Computed values

rhombohedral PbTaF6 (R-3) by PBEsol -> density of states N(E) averaged over approximately EF ± 0.2 eV 0.474 states/eV per atom